First-principles data

* Sn5CaSr2 (001) surface (space group Cmcm, No. 63), Sn termination above 2 Sr and, on the other side, CaSn3 termination above Sn: r2SCAN γ_avg 0.56 J/m², mean surface stress (f_xx + f_yy)/2 (tension positive) 0.8 N/m
* AgMg2InS4 (space group I-42m), (001) surface, ending in half a plane of AgIn over 2 S: r2SCAN γ_avg 0.84 J/m², filled surface-state position with respect to the VB maximum 0.66 eV, E_CBM − E_SS (lowest unoccupied surface state) 0.34 eV, mean surface stress (f_xx + f_yy)/2 (tension positive) 0.0 N/m
* Li2SnSe3 (space group Cc), (11-1) surface, ending in 2 Se over 2 Li and, on the other side, ending in Sn over Li: r2SCAN+rVV10 γ_avg 0.49 J/m², filled surface-state position with respect to the VB maximum 0.39 eV, mean surface stress (f_xx + f_yy)/2 (tension positive) 0.4 N/m
* InNb2C MAX phase (10-11) surface (space group P63/mmc, No. 194), Nb termination above C and, on the other side, In termination above Nb and C: r2SCAN γ_avg 1.98 J/m², mean surface stress (f_xx + f_yy)/2 (tension positive) 2.1 N/m
* Ga3Fe2 (10-10) surface (space group P-3m1, No. 164), FeGa termination above FeGa and, on the other side, Ga termination above FeGa: r2SCAN γ_avg 1.45 J/m², mean surface stress (f_xx + f_yy)/2 (tension positive) 0.9 N/m
* Ga2VMoO6 (space group C2/c), (100) surface, ending in Ga over O: r2SCAN+U γ_avg 1.40 J/m², filled surface-state position with respect to the VB maximum 0.45 eV, E_CBM − E_SS (lowest unoccupied surface state) 0.23 eV, mean surface stress (f_xx + f_yy)/2 (tension positive) 0.9 N/m
* FeMn2Ge3 (001) surface (space group Cmmm, No. 65), 2 Ge termination above Mn2FeGe and, on the other side, Mn2FeGe termination above 2 Ge: r2SCAN γ_avg 1.41 J/m², mean surface stress (f_xx + f_yy)/2 (tension positive) 0.8 N/m
* ordered LaNiSb0.5As0.5 (10-12) surface (space group P-6m2, No. 187), NiSb termination above La and, on the other side, NiAs termination above La: r2SCAN γ_avg 0.96 J/m², mean surface stress (f_xx + f_yy)/2 (tension positive) 0.8 N/m
* AuPt4Mg5 (001) surface (space group P4/mmm, No. 123), Au termination above Mg and, on the other side, Mg termination above Pt, Mg, Pt, Mg, Pt, Mg and Pt: r2SCAN γ_avg 1.18 J/m², mean surface stress (f_xx + f_yy)/2 (tension positive) 1.5 N/m
* SnAlRu2 (111) surface (space group Fm-3m, No. 225), Ru termination above Al and, on the other side, Sn termination above Ru: r2SCAN γ_avg 2.44 J/m², mean surface stress (f_xx + f_yy)/2 (tension positive) 3.8 N/m
* Sc2MgPd4Al (space group P4/mmm), (101) surface, ending in 2 Sc over 2 Pd and, on the other side, ending in 2 Pd over MgAl: r2SCAN γ_avg 1.52 J/m², mean surface stress (f_xx + f_yy)/2 (tension positive) 2.0 N/m
* Sn3In4O12 (01-1) surface (space group P1, No. 1), O termination above O, 2 O and O and, on the other side, 2 O termination above O, 2 O and InO: r2SCAN γ_avg 1.06 J/m², filled surface-state position with respect to the VB maximum 0.61 eV, mean surface stress (f_xx + f_yy)/2 (tension positive) 3.4 N/m
* Mg2Ge2As3P (space group C2), (110) surface, ending in half a plane of As over Mg: r2SCAN γ_avg 0.80 J/m², E_CBM − E_SS (lowest unoccupied surface state) 0.47 eV, mean surface stress (f_xx + f_yy)/2 (tension positive) 2.2 N/m
* InHf (100) surface (space group P4/mmm, No. 123), Hf termination above In and, on the other side, In termination above Hf: r2SCAN γ_avg 1.69 J/m², mean surface stress (f_xx + f_yy)/2 (tension positive) 0.7 N/m
* La9AlSn2 (space group P4/mmm), (101) surface, ending in LaAl over 2 La and, on the other side, ending in 2 La over LaSn, 2 La and LaSn: r2SCAN γ_avg 0.90 J/m², mean surface stress (f_xx + f_yy)/2 (tension positive) 1.0 N/m
* InLaTeO6 (10-10) surface (space group P312, No. 149), In termination above 2 O and, on the other side, La termination above 2 O: r2SCAN γ_avg 1.24 J/m², filled surface-state position with respect to the VB maximum 0.34 eV, E_CBM − E_SS (lowest unoccupied surface state) 0.44 eV, mean surface stress (f_xx + f_yy)/2 (tension positive) 0.2 N/m
* InAgSeS (11-1) surface (space group Cc, No. 9), Ag termination above S and, on the other side, Se termination above In: r2SCAN+rVV10 γ_avg 0.50 J/m², mean surface stress (f_xx + f_yy)/2 (tension positive) 0.1 N/m
* Sc8C4N (0001) surface (space group R-3m, No. 166), 3 Sc termination above Sc and, on the other side, N termination above 3 Sc: r2SCAN γ_avg 1.42 J/m², mean surface stress (f_xx + f_yy)/2 (tension positive) -1.1 N/m
* filled skutterudite Ru4LaAs12 (110) surface, 2 As termination above Ru2As2 and, on the other side, As termination above 2 As: r2SCAN γ_avg 1.28 J/m², mean surface stress (f_xx + f_yy)/2 (tension positive) 0.1 N/m
* CoBiBa2O6 (001) surface (space group I4/mmm, No. 139), O termination above 2 Ba and, on the other side, BiCoO4 termination above O: r2SCAN γ_avg 0.85 J/m², mean surface stress (f_xx + f_yy)/2 (tension positive) 2.5 N/m
* ZrS2 (0001) surface (space group P63mc, No. 186), S termination above Zr: r2SCAN+rVV10 γ_avg 0.15 J/m², E_cleav 18.3 meV/Å², mean surface stress (f_xx + f_yy)/2 (tension positive) 0.0 N/m
* AlNiY (0001) surface (space group P-62m, No. 189), Y3Ni termination above Ni2Al3 and, on the other side, Ni2Al3 termination above Y3Ni: r2SCAN γ_avg 1.66 J/m², mean surface stress (f_xx + f_yy)/2 (tension positive) 1.1 N/m
* ordered MgSnAs0.5P1.5 (11-1) surface (space group C2, No. 5), MgSnAsP termination above MgSnP2 and, on the other side, MgSnP2 termination above MgSnAsP: r2SCAN+rVV10 γ_avg 0.88 J/m², E_CBM − E_SS (lowest unoccupied surface state) 0.46 eV, mean surface stress (f_xx + f_yy)/2 (tension positive) 0.5 N/m
* TaTiN2 (001) surface (space group P4/mmm, No. 123), TiN termination above TaN and, on the other side, TaN termination above TiN: r2SCAN γ_avg 1.48 J/m², mean surface stress (f_xx + f_yy)/2 (tension positive) 5.9 N/m